Within mBJ, a neutral calcium vacancy (V(Ca)) in isokite (CaMgPO4F) (32-atom cell) is found to have a net spin moment of the cell of 2 μB and a largest spin moment on one atom of 0.464 μB.
Within v2-sregTM, gadolinium replacing calcium (Gd(Ca)) in scheelite-type calcium molybdate in I41/a (1 in 4) is found to have a net spin moment of the cell of 8 μB and a largest spin moment on one atom of 6.813 μB.